When interstitial K in 1T-HfS2 [P-3m1] is calculated with r²SCAN+rVV10, the distance from the K atom to its nearest neighbour, S (charge +1) is 2.77 Å. We ran DFT-r2SCAN on a Ga atom (bonded to 5 O; 3.03 Å from the defect) at interstitial H (charge -1; as a hydroxyl; nearest metals Zn at 2.6 Å, Zn at 2.7 Å, In at 2.7 Å, Ga at 3.0 Å and Zn at 3.2 Å) in non-crystalline In–Ga–Zn oxide with [In]:[Ga]:[Zn] = 2:1:2 (remark: not checked against measurements; a learned potential made the glass; it may ionize in a larger cell; metals trap two of the electrons, and in HSE06 such forms are almost never as stable as charge +1; includes a lasting rearrangement of the glass; without the cell's charged background, about 0.2 eV higher per unit of positive charge; with the core hole its sign may differ) and found that its initial-state Ga 1s binding-energy shift (relative to its element's mean in the defect-free film) is -0.12 eV and its initial-state Ga 1s binding-energy shift (relative to the same atom without the defect) is 0.02 eV.